Calculated properties

With PBE+D3(BJ), we obtain for 1T-PtSe2 in P-3m1 a lattice constant a of 3.771 Å, a c of 4.806 Å, a ρ of 9.904 g/cm^3, a mean nearest-neighbour distance of 2.527 Å and a mean layer spacing of 4.806 Å. As measured, it has a = 3.728, c = 5.081 Å (Cd(OH)2 type, 293 K, X-ray powder diffraction) and a density of 9.53 g/cm³.
Calculations on the P_As defect in AsCu4Sb in P4mm, #99 (1-in-4 replacement) with DFT (PBEsol) yield a lattice constant a of 3.858 Å, a c of 5.921 Å, an average bond length at the dopant site (9 nearest neighbors) of 2.560 Å and a relative variation of the volume per atom of -0.826 %.
Calculations on V2O5 in Pnma with DFT (PBE) yield a lattice constant a of 8.623 Å, a b of 6.505 Å and a c of 7.735 Å.
Calculations on the Cd_Ca defect in CaPd5 in P6/mmm, #191 (1-in-6 replacement) with DFT (PBEsol) yield a lattice constant a of 5.230 Å, a c of 4.403 Å, an average bond length at the dopant site (18 nearest neighbors) of 3.254 Å and a relative variation of the volume per atom of -0.592 %.
Calculations on ZrSnS2Se2 in P3m1 with r2SCAN+D3(BJ) yield a lattice constant a of 3.735 Å and a c of 12.08 Å.
Calculations on the Bi_Si defect in fluorite-type nickel disilicide (with 12.5% bismuth) with DFT (PBE) yield a lattice constant a of 5.660 Å, an average bond length at the dopant site (4 nearest neighbors) of 2.603 Å and a relative variation of the volume per atom of 12.00 %.
Calculations on the P_O defect (site 2 of 4) in HfO8Ti2Zr in Cmm2, #35 (with 3.12% phosphorus) with DFT (PBEsol) yield a lattice constant a of 6.610 Å, a b of 6.941 Å, a c of 6.200 Å, an average bond length at the dopant site (3 nearest neighbors) of 2.456 Å and a relative variation of the volume per atom of 3.546 %.
With DFT (PBEsol), we obtain for Al3Ru2 in I4/mmm, #139 a lattice constant a of 3.073 Å, a c of 14.24 Å, a ρ of 6.989 g/cm^3, a mean nearest-neighbour distance of 2.537 Å and a smallest interatomic separation of 2.510 Å.